r2SCAN meta-GGA run on CuRh3Zr8 (#123) finished: states at the Fermi level per eV per atom of its element (Zr 4d) = 0.59, states at the Fermi level per eV per atom of its element (Rh 4d) = 0.58, states at the Fermi level per eV per atom of its element (Cu 3d) = 0.11
r2SCAN+rVV10 run on LiAgBr2 (P3m1) finished: mean Bader basin volume (Li) = 3.9 Å³, mean Bader basin volume (Ag) = 24.4 Å³, mean Bader basin volume (Br) = 39.7 Å³
r2SCAN meta-GGA run on SrMgPt2Ga4 (Amm2) finished: states at Fermi level with spin-orbit coupling = 0.30 per eV per atom
r2SCAN meta-GGA run on Sr2CoN2 (C2/m) finished: mean Bader basin volume (Sr) = 18.9 Å³, mean Bader basin volume (Co) = 17.2 Å³, mean Bader basin volume (N) = 17.0 Å³
r2SCAN meta-GGA run on ScCdBaF7 (#63) finished: mean Bader basin volume (Ba) = 22.8 Å³, mean Bader basin volume (Cd) = 13.6 Å³, mean Bader basin volume (Sc) = 8.0 Å³, mean Bader basin volume (F) = 13.3 Å³
r2SCAN meta-GGA run on PtFeSc2C (#123) finished: field gradient Vzz (C) = -1.96 ×10²¹ V/m², field gradient's asymmetry (C) = 0.00
r2SCAN+rVV10 run on SnSbTe2 (#123) finished: states at the Fermi level per eV per atom of its element (Sn 5s) = 0.054, states at the Fermi level per eV per atom of its element (Sn 5p) = 0.39, states at the Fermi level per eV per atom of its element (Sb 5s) = 0.023, states at the Fermi level per eV per atom of its element (Sb 5p) = 1.22, states at the Fermi level per eV per atom of its element (Te 5s) = 0.075, states at the Fermi level per eV per atom of its element (Te 5p) = 0.21
r2SCAN meta-GGA run on OsNpPN (#129) finished: volume = 15.8 Å³/atom